First-principles data

| formula | system | functional | remark | quadrupole coupling C_Q of ¹⁷O [MHz] |
|---|---|---|---|---|
| a-InGaZnO4 at a low density of 4.75 g/cm³ | O atom (bonded to 2 In and 1 Ga; to 2 In, 1 Ga and 1 Zn without the defect; 3.18 Å from the defect) at an O vacancy holding one H (charge +1; as H on metal; the missing O was bonded to 1 In and 3 Zn; nearest metals Zn at 1.9 Å, In at 1.9 Å, Zn at 2.0 Å, Zn at 3.1 Å and Zn at 3.2 Å) | LAK on r²SCAN geometries | such values missed their lab check; a learned potential made the glass | 4.27 |